First-principles data

bare Ir(111), Cl atom (in Cl3OW; bonded to W, and to Ir of the surface; Cl-W 2.48 Å, Cl-surface Ir 2.43 Å) of reacted WOCl4 (split into Cl3OW (on Ir) and Cl (on Ir)), coverage 0.98 per nm² by r²SCAN ΔSCF on r²SCAN+rVV10 geometries (remark: not checked against measurements; other products may be lower) => ΔBE(Cl 2p3/2) vs. Cl bonded to W in WOCl4(g) (adsorbate-free surface work function Φ added) -2.01 eV, Cl 2p3/2 XPS shift due to initial-state effects, relative to W-bound Cl in WOCl4 vapor, after adding the work function of the surface without adsorbate 0.50 eV, Cl 2p3/2 final-state shift (screening part only) vs. W-bonded Cl in WOCl4(g), after adding the adsorbate-free surface work function -2.51 eV
amorphous InGaZnO_x (In/Ga/Zn molar ratio 4/1/1), O atom (bonded to 4 In; 3.47 Å from the defect) at interstitial H (charge +1; as a hydroxyl; nearest metals In at 2.4 Å, In at 2.8 Å, In at 2.8 Å, In at 2.9 Å and Ga at 3.0 Å) by r2SCAN meta-GGA (remark: such values missed their lab check; a learned potential made the glass) => ¹⁷O quadrupole coupling constant (C_Q) -1.87 MHz, electric-field-gradient (EFG) asymmetry η 0.74
BH3(a) → BH2(a) + H(a) on the Mo(110) surface with a preadsorbed boron density of 23.2 atoms/nm², simulation cell of 1.12 nm² in the surface plane by rev-vdW-DF2 (remark: this method missed its lab check on clean surfaces' barriers; an adsorbed state may be short-lived) => ETS − E(separately adsorbed products) 0.47 eV
NO(ads) on CoAl(110) with Al/Co termination by r²SCAN+rVV10//rev-vdW-DF2 (remark: the same calculation in rev-vdW-DF2 missed its lab check on binding energies; the slab's lower magnetic state isn't used) => harmonic Gibbs free energy of adsorption at 10 Pa and 200 °C -1.50 eV, harmonic Gibbs free energy of adsorption at 10 Pa and 300 °C -1.25 eV, harmonic Gibbs free energy of adsorption at 10 Pa and 400 °C -1.01 eV
monoclinic HfO2 [P21/c], Nb on Hf's site, charge +1 by r2SCAN meta-GGA (remark: such values missed their lab check) => O 1s initial-state CLS (binding-energy scale, perfect-crystal reference) of one atom at a distance of 4.4 Å from the defect centre 0.29 eV
3C-SiC [F-43m], interstitial F, charge -1, no free-carrier scattering, 1e20 defects/cm³ by r²SCAN + T-matrix and Boltzmann transport (remark: this method missed its lab check on dopants that give free carriers; the defect's scattering is probably a little low; may not be converged in the phonon mesh) => lattice thermal conductivity κL at 200 K 497 W m⁻¹ K⁻¹, lattice thermal conductivity κL at 400 K 233 W m⁻¹ K⁻¹, lattice thermal conductivity κL at 600 K 157 W m⁻¹ K⁻¹
amorphous In-Zn mixed oxide with a molar In-to-Zn ratio of 2:1, O atom (bonded to 3 In and 1 Zn; 3.95 Å from the defect) at interstitial H (charge +1; as a hydroxyl; nearest metals In at 2.6 Å, In at 2.6 Å, Zn at 2.7 Å, Zn at 2.8 Å and Zn at 3.0 Å) by LAK on r²SCAN geometries (remark: such values missed their lab check; a learned potential made the glass; includes a lasting rearrangement of the glass; the sign means little, as η is near 1) => ¹⁷O quadrupole coupling constant (C_Q) 0.98 MHz
amorphous Ga-Zn mixed oxide with a molar Ga-to-Zn ratio of 1:2, Ga atom (bonded to 4 O; 3.25 Å from the defect) at an O vacancy (charge 0; the missing O was bonded to 1 Ga and 2 Zn; nearest metals Zn at 1.4 Å, Ga at 1.5 Å, Zn at 2.2 Å, Ga at 3.2 Å and Ga at 3.5 Å) by LAK on r²SCAN geometries (remark: such values missed their lab check; a learned potential made the glass) => ⁷¹Ga quadrupole coupling constant (C_Q) 23.2 MHz
antipolar orthorhombic (Pbca) HfO2 with Sc on 12.5% of the cation sites and F on 6.25% of the anion sites, stress-free, one quasi-random Hf28Sc4O60F4 cell by HSE06 on r²SCAN+rVV10 geometries (remark: not checked against measurements) => relative energy with respect to the ferroelectric Pca2_1 phase -9.3 meV per formula unit
GaAs [F-43m], under uniaxial tension along [110], all other stress components relaxed by RPBE => true stress at 30% elongation 10.8 GPa, true stress at 32.5% elongation 10.6 GPa
M-phase (P21/c) ZrO2 (-111) film with 3 layers of metal ions and vacuum on both sides, 4 O replaced by 2 F apiece on each surface per 44 Å² cell by PBEsol on r²SCAN+rVV10 geometries (remark: not checked against measurements) => surface energy per unit area (mean of both faces, relative to the crystal and free HF and H2O at 0 K) -1.03 J m-2, E_rel w.r.t. bulk monoclinic P21/c, HF(g) and H2O(g) at 0 K -473.5 meV per cation, substitution energy per O replaced with 2 F, relative to the clean slab, with HF as reactant and H2O as by-product (negative if exothermic) -1.461 eV, magnitude of the vacuum-level step across the film 0.00 eV
amorphous InGaZnO4 with 6.9 OH per nm², N atom (bonded to 2 C and Zr, and to Ga of the surface; N-C 1.47 Å, N-Zr 2.35 Å, N-surface Ga 2.16 Å) of intact adsorbed ZrCp(NMe2)3, coverage 0.86 per nm² by r²SCAN on r²SCAN+rVV10 geometries (remark: one small patch, and a learned potential made the glass; the surface is metastable, as it has a lower form; at best metastable, as a reacted form is lower) => ground-state q_Bader(N) -1.23 e, final-state Bader charge of N, including the core-hole charge -1.19 e, Bader electrons gained by the adsorbate upon core-hole creation (overestimates the charge transfer) 0.22
Cl-Si(100) surface (2×1, 1 Cl on each dimer atom), etch step (*Si)2(*SiCl)SiCl + H2O(g) → (*Si)2SiCl(OH) + *SiHCl (H2O breaking the Si-Si dimer bond), periodic slab with a lateral area of 1.18 nm² by RPBE//r²SCAN+rVV10 (remark: r2SCAN+rVV10 missed its lab check on barriers) => activation energy Ea with respect to the adsorbed reactant state 1.51 eV, TS energy relative to isolated reactants 1.97 eV, reverse barrier height 1.34 eV, overall reaction barrier, taken as the greatest climb from any state to one after it 1.97 eV
gaseous CF2Br2⁻, doublet, anion of: dibromodifluoromethane by ωB97X-D3(BJ) => F–C–F angle 106 deg
centrosymmetric orthorhombic (Pbcn) Hf0.5Zr0.5O2 with Sb dopants on 6.25% of the metal sites and dopant-compensating vacancies on 1.56% of the O sites, cell and ions relaxed to zero stress, single Hf15Zr15Sb2O63 SQS cell by r²SCAN+rVV10 => average effective coordination number of Sb 5.3, average bond length of Sb 2.181 angstrom, average effective coordination number of Hf 5.8, average bond length of Hf 2.079 angstrom, average effective coordination number of Zr 5.7, average bond length of Zr 2.093 angstrom
acid-hydrolytic rupture of the Si–N linkage of Si(NHSiH3)2(NH2)-NHSiH3 (a molecular model of silicon nitride) by H3O⁺ in aqueous media, plus 3 explicit H2O, etchant conc. 1 M, proceeding associatively by ωB97M-V/SMD//B3LYP-D4 (remark: this method missed its lab check; no saddle was found, so a constrained structure stands in for it) => electronic energy of the first transition state (Si-O bond formation) relative to the separated reactants -53.5 kJ mol⁻¹